Computed values

An As–Ca defect pair (AsN–CaGa) in wurtzite gallium mononitride (spin-1/2 defect with charge 0 in a roughly C_3v configuration) was studied in DD-PBE0 on HSE06 geometries, where its net spin magnetization summed over all As sites equals 0.59 electrons, its net spin magnetization summed over all Ca sites equals 0.09 electrons, its net spin magnetization summed over all Ga sites equals 0.04 electrons and its net spin magnetization summed over all N sites equals 0.28 electrons.

Within r2SCAN, diffusion of the pair of substitutional S and a vacancy on Si sites along the coincidence interface of tetragonal WSi2(110) with Ti-terminated TiN(111) (4:9 supercell match, relative rotation 0.2°, with the strain (1.2% and 0.4%) applied to TiN) (remark: this method missed its lab check; an idealized interface) is found to have a [-111] migration barrier of 3.54 eV, a migration activation energy in-plane, at right angles to [-111] of 3.54 eV, a migration barrier along the easiest direction, referenced to bulk of 2.26 eV and a migration barrier in the easiest direction minus the bulk's, plus the segregation energy of 0.24 eV.

RuO4* → RuO3* + O* on Ru(10-15) precovered with 14.8 H/nm² (in-plane cell area 1.35 nm²) was studied in RPBE//rev-vdW-DF2 (remark: the layer has a lower arrangement that the search missed; further bonds break past the saddle), where its transition-state energy relative to the gas-phase reactant equals -1.98 eV and its transition-state energy relative to that on the clean surface, both referenced to the gas phase equals 2.59 eV.

Within r2SCAN, hexagonal ZnO (zinc monoxide) (space group P6_3mc) (wurtzite, uniaxial compression along [2-1-10], all other stress components relaxed) (remark: past the first instability in r2SCAN) is found to have a compressive true stress σ_true at 14% compressive strain of 22.2 GPa, a compressive true stress σ_true at 16% compressive strain of 27.4 GPa, a compressive true stress σ_true at 18% compressive strain of 33.3 GPa, a compressive true stress σ_true at 20% compressive strain of 40.6 GPa, a compressive true stress σ_true at 22% compressive strain of 49.0 GPa and a compressive true stress σ_true at 24% compressive strain of 59.7 GPa.

Within r2SCAN, a Si–Si defect pair (SiHf–SiHf) in monoclinic hafnium(IV) oxide (space group P2_1/c) (most stable geometry for each charge state) (remark: the supercell may bias an open shell's anisotropy; not checked against measurements) is found to have a lowest eigenvalue of the elastic dipole tensor in charge state +1, with the Fermi level at the VBM (positive for lattice expansion) of -15.1 eV, a middle eigenvalue of the elastic dipole tensor, charge state +1, E_F at the valence band maximum (positive for lattice expansion) of -4.3 eV and a highest principal component of the elastic dipole tensor, P_max (charge state +1, Fermi level at the valence band maximum, positive for expansion of the host) of 2.7 eV.

Within ωB97M-V/SMD//B3LYP-D4, the aqueous cleavage of the Si-N bond of SiF3-N(SiH3)2 (a cluster model of silicon nitride) by HF2⁻ (2 further explicit waters, etchant at 1 mol/L, associative path) (remark: this method missed its lab check; ωB97M-V's Si-N barriers are far below those from measured etch rates) is found to have a Gibbs free energy barrier at 25 °C (largest rise from the reactants or any preceding minimum) of 37.3 kJ mol⁻¹ and a log10 k (Eyring, per bond, k in s⁻¹, 25 °C, 1 M etchant) of 6.3.

Within PBEsol, Nd:HfO2 in the antipolar Pbca phase, 6.25 cation% Nd, with compensating V_O on 1.56% of O sites (ε_xx = ε_yy = -2% referred to the polar phase's (111) plane, this phase's own lowest-energy orientation, one SQS realization, Hf30Nd2O63) (remark: not checked against measurements) is found to have a minimum pseudocubic lattice parameter of 4.980 Å, an intermediate edge length of the pseudocubic cell of 5.044 Å and a pseudocubic long-axis length of 5.206 Å.

An N atom (in N2, which has no bond to the surface; bonded to N; one of 2 alike) of reacted N2O (split into N2 (with no bond to the surface) and O (on Si)) on fully H-covered Si(110) (one terminal H per top Si) (0.80 nm⁻² coverage) was studied in HSE06 ΔSCF on r²SCAN+rVV10 geometries (remark: other products may be lower; less sure, as electrons probably drifted into a level that the hole pulls down; a charge-transfer final state, so the main line may lie higher), where its N 1s core ionization energy (relative to the vacuum level of the surface with no adsorbate, calibrated using one experimental peak) equals 406.42 eV.

the reaction SiH3SiHSiH3* → SiH3SiH* + SiH3* on Si/Ti-terminated Ti5Si3(0001) was studied in harmonic transition-state theory on r²SCAN+rVV10//rev-vdW-DF2 (remark: the same calculation in rev-vdW-DF2 missed its lab check on barriers; run without spin, with rev-vdW-DF2's change with spin added; the program warned about an electronic state; the barrier may be far too high, as the top wasn't joined to the reactant; no saddle, as the path falls straight to the products), where its log10 k_f(200 °C) in s⁻¹ equals 8.7, its log10 k_f(300 °C) in s⁻¹ equals 9.4, its log10 k_f(400 °C) in s⁻¹ equals 9.9 and its log10 of the reverse rate constant in s⁻¹ at 300 °C, per site at unit coverages equals -0.9.

Within rev-vdW-DF2, CH4 on clean TaC(100) (molecularly adsorbed at 0.78 per nm²) (remark: the same calculation in r2SCAN+rVV10 missed its lab check) is found to have an adsorption energy (negative if bound) of -0.17 eV.

Within HSE06, N on O's site in bixbyite In2O3 (space group Ia-3) (charge +2, spin 1/2, about C1 symmetry, nucleus: In with 5 O at 2.11 to 2.23 Å and 1 N at 2.32 Å, 2.32 Å from the atom with the most spin) is found to have a ¹¹⁵In nuclear quadrupole coupling constant of 148 MHz, a η of 0.59, a local spin population from Voronoi analysis of -0.002 electrons, a local s-channel spin population (PAW-sphere projection) of -0.004 electrons, an atomic p spin population ρ_p (PAW sphere) of -0.001 electrons and a N_d↑ − N_d↓ in the atom's PAW sphere of 0.003 electrons.

A C–C defect pair (CSi–CSi) in 3C-carborundum (space group F-43m) (most stable geometry for each charge state) was studied in r2SCAN (remark: not checked against measurements), where its defect relaxation volume in charge state +2 at E_F = E_VBM equals -14.4 Å^3, its relaxation volume for q = +2, E_F at the CBM equals -15.3 Å^3, its min. slope of formation energy vs. (001) biaxial tensile strain across orientational variants of the defect, q = +2, E_F = VBM equals 270 meV/%, its biaxial strain coefficient of the defect formation energy ((001) plane, tensile positive), highest value over all orientations, charge state +2, Fermi energy at the valence-band edge equals 289 meV/%, its rate of change of the formation energy with uniaxial-stress tensile strain along [110], q = +2, Fermi energy at the valence band edge, lowest value over orientations equals 78 meV/% and its maximum strain derivative of the defect formation energy over orientations, uniaxial tension along [110], charge state +2, Fermi level at the VBM equals 208 meV/%.

Within r2SCAN, the recoil ejection of AlF from the surface of clean Al(111) surface after addition of 10.9 F/nm² (recoil group: whole AlF, direction: outward normal, Al-F bonds to surface: 4, depth of group's Al below highest atom: 1.55 Å, cell: 0.83 nm², temperature: 0 K) is found to have a mean length of its Al–F bonds with the surface prior to the kick of 1.81 Å, an Al–F distance inside the group before the recoil kick of 1.64 Å, a net Bader (AIM) charge on the group in the pre-recoil state of 1.71 e, a net atomic charge from Bader analysis of the Al atom about to be kicked of 2.54 e and an average QTAIM charge of the F atoms directly bonded to it before the impulse of -0.90 e.

Within ωB97M-V/SMD//B3LYP-D4, the aqueous cleavage of the Si-N bond of Si(NHSiH3)2F-NHSiH3 (a cluster model of silicon nitride) by two HF (3 further explicit waters, etchant at 1 mol/L, its parts already together, an alternative to the lowest path found, associative path) (remark: this method missed its lab check; ωB97M-V's Si-N barriers are far below those from measured etch rates) is found to have a Gibbs free energy barrier at 25 °C (largest rise from the reactants or any preceding minimum) of 69.4 kJ mol⁻¹.

Within PBE0-D3(BJ), the gas-phase reaction Ti(OMe)3(OiPr) → Ti(OMe)3 + OiPr (remark: not checked against measurements) is found to have a ΔS_rxn at 298 K and 1 bar of 188 J/(mol K).

A Si atom (bonded to 1 H at 1.70 Å and 4 Si at 2.34 to 2.52 Å; bonded to the added H; 7.0 Å into the Si from the interface) at interstitial H (charge -1; 8.4 Å into the Si from the interface) in a stack of SiO2 film on the Si(110) substrate was studied in r²SCAN ΔSCF on HSE06 geometries (remark: atoms' shifts narrowly missed their lab check; one small model of the interface; the frozen core made Si's shifts 12% too large in test molecules), where its defect-induced shift in the Si 2p binding energy of the same atom equals -0.48 eV.